Simulation summary

Q: What does PBE give for Ba4HfO6 (R-3c)?
A: The E_form is -2.9 eV/atom.

Task: estimate the PET-OMat-S (machine-learned potential) result for Al2PBi (P3m1).
Answer: VRH shear modulus G 26.96 GPa, polycrystalline Young's modulus (Hill) 68.98 GPa, elastic stiffness constant C11 88.16 GPa, elastic stiffness constant C12 31.85 GPa, elastic stiffness constant C13 30.93 GPa and elastic stiffness constant C33 106.4 GPa

Q: What does HSE06@PBE give for CdS3SeZn3 (Pm)?
A: The calculated bandgap is 2.7 eV.

Q: What does PBE give for Al3NiRu (I4mm)?
A: The volume per atom is 13 Å^3/atom.

Q: What does PBE give for CdSe2Sn (P-4m2)?
A: The volume per atom is 34 Å^3/atom.

Q: What does r²SCAN give for orthorhombic tridymite (O2Si) (C222_1) (under uniaxial strain of -0.5% in the [100] direction) (remark: doubtful)?
A: The hole eff. mass (directional harmonic avg.) is 2.397 m₀.

Task: estimate the LDA result for CNZr2 (Pm).
Answer: volume per atom 12 Å^3/atom

Task: estimate the optB86b-vdW result for Al2FeRu (P4/mmm) (at p = 2 GPa) (remark: doubtful).
Answer: maximum atom-resolved spin moment 0.788 μB

Task: estimate the PBEsol result for a 2D sheet of Se2SiSn2Te4.
Answer: workfunction 5.1 eV

Q: What does r²SCAN give for CdMg2Se4Zn (P4/mmm) (remark: doubtful)?
A: The density of states within about 0.2 eV of the Fermi energy is 0.062 states/eV per atom.

Q: What does PBEsol give for ScAlO3 (R32) (+1.5% uniaxial strain along [0001])?
A: The mean strain normal to the load axis is -0.350 %.

Q: What does HSE06 give for GaIn5N6 (Cm)?
A: The calculated bandgap is 0.6 eV.

Q: What does BLYP give for CNNbTa (P4/mmm) (+1.2% (100) biaxial strain)?
A: The density of states within about 0.2 eV of the Fermi energy is 0.445 states/eV per atom, the average Fermi velocity is 7.608 10⁵ m/s, the strain energy Es is 5.204 meV per atom and the mean in-plane normal stress in the tension-positive convention is 6.162 GPa.

Task: estimate the r²SCAN result for Pb2SSe5Sn4 (Cm) (under uniaxial strain of -1.5% in the [001] direction).
Answer: cell length c 7.441 Å

Task: estimate the r²SCAN result for NbO4Ti (I-4m2).
Answer: density of states within about 0.2 eV of the Fermi energy 0.409 states/eV per atom, spin polarization near the Fermi level 78.77 %, maximum atom-resolved spin moment 0.404 μB and E − E(Pmn21) 21.25 meV per atom

Q: What does PBE give for MoN2Ti (P-6m2) (at p = 3 GPa)?
A: The volumetric change is -0.960 %.